* Cd3Ta(H2PO3)8·4H2O (space group P1, triclinic): r²SCAN+rVV10 enthalpy of formation -1.4 eV/atom
* AlBa4Si3 (space group Pmm2, orthorhombic): r²SCAN (remark: the magnetic order is undecided) max. atomic moment 0.10 μB, saturation magnetisation μ_0M_s 0.03 T, Fermi-level spin polarization magnitude 34 %